DFT results

We ran r2SCAN+rVV10 on MoCl5 adsorbed on a full inhibitor layer of 1-octanethiol (bound by OctSH → C8H17S* + ½ H2; 6.1 per nm²), less one molecule per cell, on pristine W(110) (1.48 nm² cell) (remark: it binds more strongly between the inhibitors; the adsorbed precursor is ionized, so this holds only at about one per cell) and found that its shortest distance from the molecule's Cl to an inhibitor's H is 2.78 Å, its height of the precursor's Mo above the undisturbed layer's top heavy atom is 2.0 Å and its net Bader charge of the adsorbed molecule is -0.50 e.